- ZnGeP in C2/m: DFT (r2SCAN) average volume of zinc atoms by Bader partitioning 15.4 Å3, average volume of germanium atoms by Bader partitioning 21.0 Å3, average volume of phosphorus atoms by Bader partitioning 22.1 Å3
- monoclinic TiPd6Zn5 in P2/m: DFT (r2SCAN) small-sphere absorption in water over the 400–700 nm range 15 μm²/μm³, small-sphere absorption in water over the 700–1350 nm range 4.4 μm²/μm³